Simulation summary

crystal, symmetry, functional, result
rock salt NdP, -, DFT (r2SCAN), NN Nd–P separation 2.95 Å
TaNb11, "Immm, orthorhombic", DFT (r2SCAN), nearest-neighbour spacing d(Nb–Nb) 2.84 Å; NN Ta–Nb separation 2.85 Å
hexagonal InGaO3, -, DFT (r2SCAN), NN Ga–O separation 1.92 Å; NN In–O separation 2.19 Å
I-Cu2WS4, -, r²SCAN+rVV10, NN W–S separation 2.23 Å; NN Cu–S separation 2.30 Å